Calculated properties

the third transition state in the aqueous cleavage of the Si-O bond of Si(CH3)(OH)2-OSiH3 (a cluster model of a low-k organosilicate) by HF with acetic acid, 3 further explicit waters, etchant at 1 mol/L, its parts already together, associative path; at this point: Si-O breaks and 2 H transfers / B3LYP-D4/C-PCM / d(Si–O) for the bond to the leaving group 1.956 angstrom / absolute value of the imaginary frequency 320 1/cm
first transition state in the aqueous cleavage of the Si-O bond of Si(OH)3-OSi(OH)3 (a cluster model of SiO2) by acid hydrolysis with H3O⁺, 3 further explicit waters, etchant at 1 mol/L, associative path; at this point: Si-O forms and H transfer / B3LYP-D4/C-PCM / d(Si–O) for the bond to the leaving group 1.837 angstrom / absolute value of the imaginary frequency 89 1/cm / length of the forming Si–O bond 1.961 angstrom / attack angle relative to the bond to the leaving group 177 degrees
second transition state for Si–O bond cleavage by aqueous F⁻ in the SiO2 cluster model Si(OH)2F-OSiH3, 3 further explicit waters, etchant at 1 mol/L, associative path; at this point: Si-O breaks / B3LYP-D4/C-PCM / d(Si–O) for the bond to the leaving group 2.591 angstrom / absolute value of the imaginary frequency 106 1/cm
first intermediate in the aqueous cleavage of the Si-O bond of Si(OH)3-OSi(OH)3 (a cluster model of SiO2) by acetic acid, 3 further explicit waters, etchant at 1 mol/L, associative path; at this point: adduct / B3LYP-D4/C-PCM / d(Si–O) for the bond to the leaving group 1.661 angstrom
the second transition state in the aqueous cleavage of the Si-O bond of Si(CH3)(OH)2-OSiH3 (a cluster model of a low-k organosilicate) by water (helped by ethylenediamine), 3 further explicit waters, etchant at 1 mol/L, associative path; at this point: Si-O breaks / B3LYP-D4/C-PCM / d(Si–O) for the bond to the leaving group 2.253 angstrom / absolute value of the imaginary frequency 163 1/cm
second intermediate in the aqueous cleavage of the Si-O bond of Si(OH)3-OSiH3 (a cluster model of SiO2) by water (helped by H3PO4), 3 further explicit waters, etchant at 1 mol/L, associative path; at this point: adduct / B3LYP-D4/C-PCM / d(Si–O) for the bond to the leaving group 1.789 angstrom
the first transition state in the aqueous cleavage of the Si-O bond of Si(OSiH3)(OH)2-OSiH3 (a cluster model of SiO2) by water (helped by H2SO4), 3 further explicit waters, etchant at 1 mol/L, its parts already together, associative path; at this point: Si-O forms / B3LYP-D4/C-PCM / d(Si–O) for the bond to the leaving group 1.692 angstrom / absolute value of the imaginary frequency 118 1/cm / length of the forming Si–O bond 2.273 angstrom / attack angle relative to the bond to the leaving group 179 degrees
the transition state in the aqueous cleavage of the Si-O bond of Si(CH3)2(OH)-OH (a cluster model of a low-k organosilicate) by HF with H3O⁺, 3 further explicit waters, etchant at 1 mol/L, its parts already together, direct path with no adduct; at this point: Si-F forms, Si-O breaks and 3 H transfers / B3LYP-D4/C-PCM / d(Si–O) for the bond to the leaving group 1.817 angstrom / absolute value of the imaginary frequency 227 1/cm / length of the forming Si–F bond 2.289 angstrom / attack angle relative to the bond to the leaving group 173 degrees
second intermediate in the aqueous cleavage of the Si-O bond of Si(OSiH3)(OH)2-OSiH3 (a cluster model of SiO2) by H2O2 (keeping its O-O bond), 3 further explicit waters, etchant at 1 mol/L, associative path; at this point: adduct / B3LYP-D4/C-PCM / d(Si–O) for the bond to the leaving group 1.910 angstrom
intermediate in the aqueous cleavage of the Si-O bond of SiH(SiH3)2-OH (a cluster model of silicon) by HF, 3 further explicit waters, etchant at 1 mol/L, associative path; at this point: adduct / B3LYP-D4/C-PCM / d(Si–O) for the bond to the leaving group 1.911 angstrom / new Si–F bond length 1.781 angstrom / ∠(new ligand–central atom–leaving group) 175 degrees
the second intermediate in the aqueous cleavage of the Si-O bond of Si(OSiH3)(OH)2-OSiH3 (a cluster model of SiO2) by HF with HCl, 3 further explicit waters, etchant at 1 mol/L, its parts already together, associative path; at this point: adduct / B3LYP-D4/C-PCM / d(Si–O) for the bond to the leaving group 1.845 angstrom / new Si–F bond length 1.685 angstrom / ∠(new ligand–central atom–leaving group) 176 degrees
the fourth transition state in the aqueous cleavage of the Si-O bond of SiF3-OSi(OSiH3)3 (a cluster model of SiO2) by water, 3 further explicit waters, in pure water, associative path; at this point: Si-O breaks / B3LYP-D4/C-PCM / d(Si–O) for the bond to the leaving group 2.199 angstrom / absolute value of the imaginary frequency 125 1/cm
first transition state in the aqueous cleavage of the Si-O bond of Si(CH2SiH3)(OH)2-OSiH3 (a cluster model of a low-k film or a silane's monolayer) by OH⁻, 3 further explicit waters, etchant at 1 mol/L, associative path; at this point: Si-O forms / B3LYP-D4/C-PCM / d(Si–O) for the bond to the leaving group 1.692 angstrom / absolute value of the imaginary frequency 175 1/cm / length of the forming Si–O bond 2.348 angstrom / attack angle relative to the bond to the leaving group 173 degrees
intermediate in the aqueous cleavage of the Si-O bond of Si(OH)3-OCH3 (a cluster model of deposited SiO2) by F⁻, 3 further explicit waters, etchant at 1 mol/L, associative path; at this point: adduct / B3LYP-D4/C-PCM / d(Si–O) for the bond to the leaving group 1.735 angstrom / new Si–F bond length 1.772 angstrom / ∠(new ligand–central atom–leaving group) 177 degrees
transition state for Si(OCH3)3(CH2CH2CH3) + HOSiH2OSiH2OH → Si(OCH3)2(CH2CH2CH3)(OSiH2OSiH2OH) + CH3OH in the gas phase, singlet path; path: proton relay through the neighboring OH; second reactant: a molecular model of a pair of neighbouring silanols; surface modeled: silica / ωB97X-D3(BJ) / length of the breaking Si–O bond 1.81 angstrom / breaking-bond Si-O MBO 0.74 / H-O distance (shorter breaking bond) 1.19 Å / H-O Mayer bond order (shorter breaking bond) 0.49 / H-O distance (longer breaking bond) 1.33 Å / H-O Mayer bond order (longer breaking bond) 0.39
second transition state in the aqueous cleavage of the Si-O bond of Si(OH)2F-OSi(OH)3 (a cluster model of SiO2) by water (helped by F⁻), 3 further explicit waters, etchant at 1 mol/L, associative path; at this point: H transfer / B3LYP-D4/C-PCM / d(Si–O) for the bond to the leaving group 1.652 angstrom / absolute value of the imaginary frequency 583 1/cm
the third intermediate in the aqueous cleavage of the Si-O bond of SiF3-OSi(CH3)3 (a cluster model of a silylated oxide or low-k film) by acid hydrolysis with H3O⁺, 3 further explicit waters, etchant at 1 mol/L, associative path; at this point: adduct / B3LYP-D4/C-PCM (remark: a structure keeps a stray imaginary mode) / d(Si–O) for the bond to the leaving group 1.851 angstrom
Si(CH3)2F-OSiH3 in an aqueous medium, before reaction begins at the bond denoted by the dash / B3LYP-D4/C-PCM / d(Si–O) for the bond to the leaving group 1.638 angstrom
second transition state in the aqueous cleavage of the Si-O bond of SiH(SiH3)2-OH (a cluster model of silicon) by HF, 3 further explicit waters, etchant at 1 mol/L, associative path; at this point: Si-O breaks and 2 H transfers / B3LYP-D4/C-PCM / d(Si–O) for the bond to the leaving group 1.880 angstrom / absolute value of the imaginary frequency 432 1/cm
the second transition state in the aqueous cleavage of the Si-O bond of Si(OH)3-OB(OH)3⁻ (a cluster model of borosilicate glass) by water, 3 further explicit waters, in pure water, associative path; at this point: 2 H transfers / B3LYP-D4/C-PCM / d(Si–O) for the bond to the leaving group 1.770 angstrom / absolute value of the imaginary frequency 712 1/cm
second transition state in the aqueous cleavage of the Si-O bond of Si(CH=CH2)(OH)2-OSiH3 (a cluster model of a low-k film or a silane's monolayer) by HF2⁻, 3 further explicit waters, etchant at 1 mol/L, associative path; at this point: Si-O breaks and H transfer / B3LYP-D4/C-PCM / d(Si–O) for the bond to the leaving group 1.984 angstrom / absolute value of the imaginary frequency 151 1/cm
the first transition state in the aqueous cleavage of the Si-O bond of Si(OPO(OH)2)(OSiH3)2-OSiH3 (a cluster model of SiO2) by water, 3 further explicit waters, in pure water, associative path; at this point: Si-O forms / B3LYP-D4/C-PCM / d(Si–O) for the bond to the leaving group 1.702 angstrom / absolute value of the imaginary frequency 65 1/cm / length of the forming Si–O bond 2.144 angstrom / attack angle relative to the bond to the leaving group 180 degrees
first intermediate in the aqueous cleavage of the Si-O bond of SiH(OSiH3)2-OSiH3 (a cluster model of hydrogen silsesquioxane) by HF with H3O⁺, 3 further explicit waters, etchant at 1 mol/L, its parts already together, associative path; at this point: adduct / B3LYP-D4/C-PCM / d(Si–O) for the bond to the leaving group 1.668 angstrom / new Si–F bond length 1.699 angstrom / ∠(new ligand–central atom–leaving group) 95 degrees
the first intermediate in the aqueous cleavage of the Si-O bond of SiF3-OSi(CH3)3 (a cluster model of a silylated oxide or low-k film) by water (helped by H3PO4), 3 further explicit waters, etchant at 1 mol/L, associative path; at this point: adduct / B3LYP-D4/C-PCM / d(Si–O) for the bond to the leaving group 1.624 angstrom
first transition state (TS1) in the aqueous reaction of F⁻ with Si(OH)3-OSi(OH)3 (SiO2 model cluster, Si-O scission), no further explicit waters, etchant at 1 mol/L, associative path; at this point: Si-F forms / B3LYP-D4/C-PCM / d(Si–O) for the bond to the leaving group 1.650 angstrom / absolute value of the imaginary frequency 189 1/cm / length of the forming Si–F bond 2.158 angstrom / attack angle relative to the bond to the leaving group 86 degrees
first saddle point on the reaction path for Si–O bond breaking by water with H3PO4 assistance in the water-solvated SiO2 model cluster Si(OH)F2-OSiH3, 3 further explicit waters, etchant at 1 mol/L, associative path; at this point: Si-O forms / B3LYP-D4/C-PCM / d(Si–O) for the bond to the leaving group 1.641 angstrom / absolute value of the imaginary frequency 138 1/cm / length of the forming Si–O bond 2.229 angstrom / attack angle relative to the bond to the leaving group 81 degrees
product complex of the gas-phase reaction H2O + Si(OH)3(Si(OH)3) → SiH(OH)3 + Si(OH)4, singlet; second reactant: a molecular model of an oxygen vacancy, which is an Si-Si bond; surface modeled: silica / ωB97X-D3(BJ) / silicon–oxygen distance for the bond that the reaction forms 1.65 angstrom / MBO(Si–O) for the bond formed during the reaction 1.15
the third intermediate in the aqueous cleavage of the Si-O bond of Si(OH)3-OSiH3 (a cluster model of SiO2) by water (helped by HF), 3 further explicit waters, etchant at 1 mol/L, associative path; at this point: adduct / B3LYP-D4/C-PCM / d(Si–O) for the bond to the leaving group 1.994 angstrom
Si(OSiH3)(OH)2-OSiH3 in an aqueous medium, before reaction begins at the bond denoted by the dash / B3LYP-D4/C-PCM / d(Si–O) for the bond to the leaving group 1.619 angstrom
first intermediate in the aqueous cleavage of the Si-O bond of Si(OSiH3)2(OH)-OSiH3 (a cluster model of SiO2) by water (helped by ethylenediamine), 3 further explicit waters, etchant at 1 mol/L, associative path; at this point: adduct / B3LYP-D4/C-PCM / d(Si–O) for the bond to the leaving group 1.747 angstrom
fourth transition state in the aqueous cleavage of the Si-O bond of SiF3-OSi(OSiH3)3 (a cluster model of SiO2) by F⁻, 3 further explicit waters, etchant at 1 mol/L, associative path; at this point: Si-O breaks / B3LYP-D4/C-PCM / d(Si–O) for the bond to the leaving group 2.831 angstrom / absolute value of the imaginary frequency 52 1/cm
first intermediate in the aqueous cleavage of the Si-O bond of Si(OSiH3)(OH)2-OSiH3 (a cluster model of SiO2) by water (helped by H3PO4), 3 further explicit waters, etchant at 1 mol/L, associative path; at this point: adduct / B3LYP-D4/C-PCM / d(Si–O) for the bond to the leaving group 1.701 angstrom